DFT results

orthorhombic hafnium diarsenide (HfAs₂) (space group Pnnm, no. 58) by r²SCAN → formation energy -0.8 eV per atom
rhombohedral K₂La₂Se₃ (space group R3̄m, no. 166) by rev-vdW-DF2 → formation energy -1.6 eV per atom